Computed values

| compound | symmetry | case | expt. | method | result |
|---|---|---|---|---|---|
| CaBa2I6 | Fm-3m, cubic | - | - | r2SCAN+rVV10 | volumetric mass density 4.83 g/cm3; decomposition energy ΔEd (compound minus competing phases) 218 meV/atom; atomization energy per atom 3.50 eV/atom |
| VMgLiO4 | Cmcm, orthorhombic | - | - | r²SCAN | volumetric mass density 3.24 g/cm3; decomposition energy ΔEd (compound minus competing phases) -5 meV/atom; atomization energy per atom 5.50 eV/atom |
| FeNa4O3 | Cc, monoclinic | - | density = 2.75 g/cm³ (single crystal) | r²SCAN | volumetric mass density 2.75 g/cm3; decomposition energy ΔEd (compound minus competing phases) 62 meV/atom; atomization energy per atom 3.61 eV/atom |
| WVNaO6 | P312, trigonal | - | - | r²SCAN | volumetric mass density 5.25 g/cm3; decomposition energy ΔEd (compound minus competing phases) 105 meV/atom; atomization energy per atom 5.73 eV/atom |
| BaPo | P63/mmc, hexagonal | nonmagnetic calculation | BaPo (halite type, Fm-3m): density = 6.3 g/cm³ | r²SCAN | volumetric mass density 5.01 g/cm3; atomization energy per atom 3.83 eV/atom |
| InNiFe6H2 | Fm-3m, cubic | - | - | r²SCAN | volumetric mass density 8.05 g/cm3; decomposition energy ΔEd (compound minus competing phases) 155 meV/atom; atomization energy per atom 3.87 eV/atom; Fermi-level density of states 0.64 per eV per atom |
| RbCsSe | P4/mmm, tetragonal | - | - | r2SCAN+rVV10 | volumetric mass density 3.63 g/cm3; decomposition energy ΔEd (compound minus competing phases) 13 meV/atom; atomization energy per atom 2.72 eV/atom |
| LiCuS | Cmme | - | - | r2SCAN+rVV10 | volumetric mass density 3.40 g/cm3; decomposition energy ΔEd (compound minus competing phases) 53 meV/atom; atomization energy per atom 3.76 eV/atom |
| tetragonal FeMnAs | P4/nmm, tetragonal | - | - | r²SCAN | volumetric mass density 7.03 g/cm3; decomposition energy ΔEd (compound minus competing phases) 4 meV/atom; atomization energy per atom 3.88 eV/atom; Fermi-level density of states 0.34 per eV per atom |
| Rh6CrV | Pmmn, orthorhombic | - | - | r²SCAN | volumetric mass density 11.10 g/cm3; decomposition energy ΔEd (compound minus competing phases) 13 meV/atom; atomization energy per atom 5.38 eV/atom; Fermi-level density of states 0.83 per eV per atom |
| ThTe2I2 | C2/m, monoclinic | - | - | r2SCAN+rVV10 | volumetric mass density 6.10 g/cm3; decomposition energy ΔEd (compound minus competing phases) -10 meV/atom |
| Rh3MnY2 | R-3m, rhombohedral | - | - | GGA-PBE | volumetric mass density 8.40 g/cm3; decomposition energy ΔEd (compound minus competing phases) 1 meV/atom; atomization energy per atom 5.56 eV/atom; Fermi-level density of states 0.64 per eV per atom |
| Co2Ca3O6 | Cc, monoclinic | - | - | r2SCAN+U | volumetric mass density 4.00 g/cm3 |
| CuSmS2 | P21/c, monoclinic | - | - | GGA-PBE | volumetric mass density 5.90 g/cm3; decomposition energy ΔEd (compound minus competing phases) -26 meV/atom |
| Cd2NiO4 | Fd-3m | - | - | r²SCAN | volumetric mass density 6.52 g/cm3; decomposition energy ΔEd (compound minus competing phases) 258 meV/atom; atomization energy per atom 3.47 eV/atom; Fermi-level density of states 0.28 per eV per atom |
| trigonal Bi2Ge2Te5 | - | - | density = 7.17 g/cm³ (trigonal, 293 K, calculated from lattice parameters) | r2SCAN+rVV10 | volumetric mass density 7.07 g/cm3; atomization energy per atom 3.00 eV/atom; Fermi-level density of states 0.06 per eV per atom |